Calculated properties

Crystal, Method, Length of the first reactant's indium–chlorine bond undergoing reaction [Å], Mayer's bond order for the reacting indium-chlorine bond in the first-listed reactant, Hirshfeld atomic charge on indium in reactant 1 [e], Length of the hydrogen–oxygen bond that reacts in the second reactant [Å], MBO of the reacting H–O bond in reactant 2
protolysis reaction InCl3(g) + CH3C(O)OH(g) → In(CH3C(O)O)Cl2(g) + HCl(g), ωB97X-D3(BJ), 2.28, 1.06, 0.67, 0.97, 0.95